Q: What does PBEsol give for ZnAlCrS4 (space group Imma, no. 74) (remark: doubtful: it includes the strain energy of another functional's geometry)?
A: The enthalpy of mixing ΔH_mix from the I41/amd end members ZnCr2S4 and ZnAl2S4 is -3.725 meV atom⁻¹.